Within DFT-r2SCAN, Ag2CdZrTe4 in #121 is found to have a frequency of the lowest Γ-point optical mode (negative values denote imaginary frequencies) of 29.17 1/cm.
In5As2Sb3 in #44 was studied in HISS, where its atomic volume equals 31.6 Å³/atom.
lithium hexafluorotantalate (LiTaF6) in #12 was studied in DFT-HSE06, where its theoretical lowest direct bandgap equals 8.516 eV.
SnSi5 in #44 (-4.5% uniaxial strain along [001]) was studied in DFT-PBEsol, where its maximum distance from Sn to its first-shell neighbors equals 2.577 Å and its mean strain normal to the load axis equals 1.432 %.
Within SOGGA11, Ge3Si in #51 is found to have an atomic volume of 21.9 Å³/atom.
Within PET-MAD-S 1.6 (machine-learned potential), beta-Ga2O3 in C2/m (+2% uniaxial strain along [010]) is found to have an E(ε) − E(0) of 3.285 meV per atom and a σ_uniaxial (tensile > 0) of 5.012 GPa.
Within HISS+SOC, CsKOsO4 in #82 is found to have a theoretical lowest direct bandgap of 3.381 eV, an arithmetic mean of the Voigt and Reuss shear moduli of 4.19 GPa, a Young's modulus E in the Hill approximation of 11.55 GPa, a single-crystal elastic constant C11 of 29.47 GPa, a single-crystal elastic constant C12 of 11.18 GPa and a single-crystal elastic constant C13 of 11.04 GPa.
LiBeSb in #186 was studied in PBEsol on HSE06 bands+SOC, where its isotropically averaged electron mobility μ_e at 300 K equals 159.2 cm²/(V s), its electron mobility perpendicular to the c axis at 300 K equals 211.4 cm²/(V s), its 300 K electron mobility along the crystallographic c-axis equals 54.91 cm²/(V s), its Tr(μ_h)/3 at T = 300 K equals 573.2 cm²/(V s), its μ_h (⊥ c, 300 K) equals 404.9 cm²/(V s) and its c-axis hole mobility at 300 K equals 909.9 cm²/(V s).
Within DFT-r2SCAN, Cu4SnSb in #123 is found to have a formation energy per atom of 0.16 eV per atom.
Within DFT-PBEsol, CuPdAs in #216 is found to have a DOS within ~0.2 eV of E_F of 0.506 states/eV per atom and an average electron speed at the Fermi level of 7.719 10⁵ m/s.
Sc3AlN4 in Pm-3m (+4.5% biaxial strain in the (001) plane) was studied in rMS-RPBEl, where its atomic volume equals 11.8 Å³/atom.
Within optB88-vdW, RbLi2CuS2 in #139 is found to have a frequency of the lowest Γ-point optical mode (negative values denote imaginary frequencies) of -33.65 1/cm.
TaNb2Co2Mo in #65 was studied in MACE-MPA-0 (machine-learned potential), where its frequency of the lowest Γ-point optical mode (negative values denote imaginary frequencies) equals 58.32 1/cm.
Within DFT-r2SCAN, In3Ga2Al2P7 in I-4m2 is found to have an atomic volume of 22.6 Å³/atom.
Within DFT-r2SCAN, MnPtCu2 in #139 (+4.5% uniaxial strain along [110], other dimensions held) (remark: without LO-TO splitting) is found to have a highest-frequency Γ mode without LO–TO splitting of 219 1/cm.
BaTiAs2 in P63/mmc (+3.6% biaxial strain in the (0001) plane) was studied in SevenNet-0 (machine-learned potential), where its frequency of the lowest Γ-point optical mode (negative values denote imaginary frequencies) equals 49.91 1/cm.